First-principles data

A C atom (bonded to 2 H and 2 C) of intact adsorbed (2,4-dimethylpentadienyl)(ethylcyclopentadienyl)ruthenium on SiO2 (amorphous, dried, strained and exposed Si, free OH: 1.4/nm²) (0.69 nm⁻² coverage) was studied in HSE06 ΔSCF on r2SCAN+rVV10 geometries (remark: not checked against measurements; one small patch, and a learned potential made the glass; the surface is metastable, as it has a lower form), where its core-level C 1s binding-energy shift (relative to C bonded to 2 H and 2 C in gaseous Ru(EtCp)(dmpd)) equals 1.78 eV.